Computed values

At the HSE06 hybrid DFT level, the V$_\text{O}$-Ga$_\text{Zr}$ associate in monoclinic ZrO$_{2}$ in P2$_{1}$/c (charge -2, spin 1/2, on the O site with 3 Zr at a mean 2.09 Å, about C1 symmetry, nucleus: Zr with 7 O at 2.05 to 2.28 Å, 3.38 Å from the atom with the most spin) (remark: not checked against measurements) shows a ⁹¹Zr nuclear quadrupole coupling constant (NQCC) of -24.2 MHz and an asymmetry parameter η of 0.15.
At the DD-PBE0 on HSE06 geometries level, the F$_\text{O}$-Al$_\text{Zr}$ associate in ordered Hf$_{0.5}$Zr$_{0.5}$O$_{2}$ in Pc (polar orthorhombic phase, Hf and Zr in alternate (001) planes, charge -1, spin 1/2, on the O site with 1 Hf and 2 Zr at a mean 2.11 Å, about C1 symmetry, nucleus: Zr with 7 O at 2.06 to 2.29 Å, 3.49 Å from the atom with the most spin) (remark: not checked against measurements) shows a ⁹¹Zr nuclear quadrupole coupling constant (NQCC) of -19.0 MHz.
At the DD-PBE0 on HSE06 geometries level, the Zr$_\text{Hf}$-Lu$_\text{Hf}$ associate in m-HfO$_{2}$ (charge +1, spin 1, about C1 symmetry, nucleus: Zr with 7 O at 2.07 to 2.18 Å, part of the defect, 3.69 Å from the atom with the most spin) shows a ⁹¹Zr nuclear quadrupole coupling constant (NQCC) of -36.4 MHz and a Voronoi spin population of the atom of -0.021 electrons.
According to HSE06 hybrid DFT, the Y$_\text{Zr}$-P$_\text{Si}$ associate in ZrSiO$_{4}$ in I4$_{1}$/amd (charge +1, spin 1/2, about Cs symmetry, nucleus: Zr with 8 O at 2.06 to 2.28 Å, 2.28 Å from the atom with the most spin) has a ⁹¹Zr nuclear quadrupole coupling constant (NQCC) of -24.7 MHz, an asymmetry parameter η of 0.14, a Voronoi spin population of the atom of -0.010 electrons, a spin-up minus spin-down s occupation in the atom's PAW sphere of -0.001 electrons, a net p-electron spin within the atom's projector augmented-wave sphere of -0.001 electrons and an atomic d spin population ρ$_{d}$ (PAW sphere) of -0.007 electrons.